Calculated properties

Q: What does r²SCAN give for SrMg2Ga4 in Immm, #71 (remark: metallic, and in good metals electrons carry most of the heat)?
A: The Pugh ratio (K/G) is 1.91, the compressional wave velocity is 4.41 km s⁻¹, the S-wave velocity VS is 2.45 km s⁻¹, the mean sound velocity vm is 2.73 km s⁻¹, the Debye temp. is 288 K and the lower limit of lattice thermal conductivity is 0.65 W/m-K.

Task: estimate the r²SCAN result for Ba3Ir2H12 in P-3m1, #164.
Answer: Pugh ratio (K/G) 2.22, compressional wave velocity 3.18 km s⁻¹, S-wave velocity VS 1.69 km s⁻¹, mean sound velocity vm 1.89 km s⁻¹, Debye temp. 235 K and lower limit of lattice thermal conductivity 0.64 W/m-K

Task: estimate the r²SCAN result for Zr3Rh4Si4 in Immm (remark: metallic, and in good metals electrons carry most of the heat).
Answer: Pugh ratio (K/G) 2.06, compressional wave velocity 6.51 km s⁻¹, S-wave velocity VS 3.53 km s⁻¹, mean sound velocity vm 3.94 km s⁻¹, Debye temp. 469 K and lower limit of lattice thermal conductivity 1.2 W/m-K

Task: estimate the r²SCAN result for AgGeSiP3 in Cm, #8.
Answer: Pugh ratio (K/G) 2.07, compressional wave velocity 5.84 km s⁻¹, S-wave velocity VS 3.16 km s⁻¹, mean sound velocity vm 3.53 km s⁻¹, Debye temp. 386 K and lower limit of lattice thermal conductivity 0.92 W/m-K

Q: What does r²SCAN give for NdAg2Ge2 in I4/mmm, #139 (remark: metallic, and in good metals electrons carry most of the heat)?
A: The Pugh ratio (K/G) is 1.90, the compressional wave velocity is 4.32 km s⁻¹, the S-wave velocity VS is 2.40 km s⁻¹, the mean sound velocity vm is 2.68 km s⁻¹, the Debye temp. is 292 K and the lower limit of lattice thermal conductivity is 0.68 W/m-K.

Q: What does r²SCAN give for LaCoSn5 in P4/mmm, #123 (remark: metallic, and in good metals electrons carry most of the heat)?
A: The Pugh ratio (K/G) is 2.04, the compressional wave velocity is 3.67 km s⁻¹, the S-wave velocity VS is 2.00 km s⁻¹, the mean sound velocity vm is 2.23 km s⁻¹, the Debye temp. is 229 K and the lower limit of lattice thermal conductivity is 0.51 W/m-K.

Q: What does r2SCAN+U+rVV10 give for CaCr2F12 in P-1?
A: The Pugh ratio (K/G) is 1.90, the compressional wave velocity is 3.21 km s⁻¹, the S-wave velocity VS is 1.78 km s⁻¹, the mean sound velocity vm is 1.99 km s⁻¹, the Debye temp. is 252 K and the lower limit of lattice thermal conductivity is 0.68 W/m-K.

Q: What does r2SCAN+rVV10 give for Bi4MnSe7 in C2/m, #12?
A: The Pugh ratio (K/G) is 1.84, the compressional wave velocity is 3.08 km s⁻¹, the S-wave velocity VS is 1.73 km s⁻¹, the mean sound velocity vm is 1.92 km s⁻¹, the Debye temp. is 190 K and the lower limit of lattice thermal conductivity is 0.40 W/m-K.

Q: What does r²SCAN give for MoFeB2 in Amm2 (remark: metallic, and in good metals electrons carry most of the heat)?
A: The Pugh ratio (K/G) is 1.57, the compressional wave velocity is 8.08 km s⁻¹, the S-wave velocity VS is 4.74 km s⁻¹, the mean sound velocity vm is 5.26 km s⁻¹, the Debye temp. is 742 K and the lower limit of lattice thermal conductivity is 2.2 W/m-K.

Task: estimate the r²SCAN result for Heusler Co2TaGa (remark: metallic, and in good metals electrons carry most of the heat).
Answer: Pugh ratio (K/G) 2.06, compressional wave velocity 5.52 km s⁻¹, S-wave velocity VS 3.00 km s⁻¹, mean sound velocity vm 3.34 km s⁻¹, Debye temp. 424 K and lower limit of lattice thermal conductivity 1.2 W/m-K

Task: estimate the r²SCAN result for CaMg3GeN4 in Cm.
Answer: Pugh ratio (K/G) 1.72, compressional wave velocity 7.79 km s⁻¹, S-wave velocity VS 4.46 km s⁻¹, mean sound velocity vm 4.95 km s⁻¹, Debye temp. 631 K and lower limit of lattice thermal conductivity 1.7 W/m-K

Task: estimate the r2SCAN+rVV10 result for NbWSe4 in P-6m2 (remark: metallic, and in good metals electrons carry most of the heat).
Answer: Pugh ratio (K/G) 1.62, compressional wave velocity 3.44 km s⁻¹, S-wave velocity VS 2.00 km s⁻¹, mean sound velocity vm 2.22 km s⁻¹, Debye temp. 238 K and lower limit of lattice thermal conductivity 0.54 W/m-K